Q: What does GW (G0W0@PBE) give for Na3AsS4 (space group I-43m, #217)?
A: The computed Eg (direct) is 3.114 eV.

Q: What does PBE give for MnCoC2O6 (space group R-3, #148) (-1.5% (0001) biaxial strain)?
A: The largest atomic spin magnetic moment is 4.459 Bohr magnetons, the strain energy Es is 3.789 meV atom⁻¹ and the direction-averaged in-plane stress σip (positive for tension) is -3.596 GPa.

Task: estimate the PET-MAD-S 1.6+D3(BJ) (machine-learned potential) result for Ga2AlP3 (space group P3m1).
Answer: heat of formation -0.6 eV atom⁻¹

Q: What does LDA give for Mg2ZnO3 (space group P-3m1) (+0.8% uniaxial strain along [1-100])?
A: The strain energy Es is 0.510 meV atom⁻¹ and the uniaxial tensile stress (negative in compression) is 2.177 GPa.

Q: What does RPBE give for MgZnSiGeO6 (space group R3, #146) (remark: doubtful)?
A: The orientationally averaged effective hole mass (harmonic average) is 3.123 mₑ.

Task: estimate the PBE+D3(BJ) result for Sb2Se3 (space group Pnma) (+2% biaxial strain in the (100) plane, other dimensions held).
Answer: orientationally averaged effective hole mass (harmonic average) 0.482 mₑ, strain energy Es 5.820 meV atom⁻¹ and direction-averaged in-plane stress σip (positive for tension) 1.725 GPa

Q: What does PBE give for CdCrSe2 (space group R3m) (-2% uniaxial strain along [11-20])?
A: The DOS within ~0.2 eV of EF is 0.490 states/eV per atom, the average electron speed at the Fermi level is 3.094 10⁵ m/s, the spin polarization near the Fermi level is 100 % and the largest atomic spin magnetic moment is 3.960 Bohr magnetons.

Q: What does PBE give for Al5InGa2Sb2As6 (space group Pm)?
A: The electron band mass is 0.07 mₑ.

Q: What does AM05 give for Re5As4 (space group I4/m)?
A: The average volume per atom is 16 A^3/atom.

Task: estimate the PBE result for an isolated sheet of Ge2MoCrSe6 (remark: not the ground state).
Answer: average nearest-neighbour interatomic distance 2.450 Å, z_max − z_min of the atomic positions 3.293 Å, lattice parameter along the a axis 6.446 Å and average nearest-neighbor distance at the 3-coordinate Se site 2.557 Å

Q: What does PBE+D3(BJ) give for an isolated sheet of InGaTe2 (remark: doubtful: it includes the strain energy of another functional's geometry)?
A: The heat of formation is -0.2 eV atom⁻¹.

Task: estimate the PBE result for SnSi2Ge3 (space group I-4m2, #119) (+1% (001) biaxial strain) (remark: without LO-TO splitting).
Answer: ω_max(Γ) 366 cm^-1

Q: What does PBEsol give for Al3PAsSb (space group Imm2, #44) (remark: doubtful)?
A: The electron band mass is 0.32 mₑ.

Task: estimate the PBEsol result for Ni2GeSi (space group Pmc21, #26).
Answer: DOS within ~0.2 eV of EF 0.303 states/eV per atom

Task: estimate the SevenNet-l3i5 (machine-learned potential) result for VCoSi (space group F-43m, #216).
Answer: heat of formation -0.4 eV atom⁻¹

Q: What does PET-MAD-S 1.6 (machine-learned potential) give for AuCu3-type ThSn3 (space group Pm-3m, #221) (biaxially strained by -3% in the (001) plane, cell otherwise fixed) (remark: without LO-TO splitting)?
A: The ω_max(Γ) is 161 cm^-1.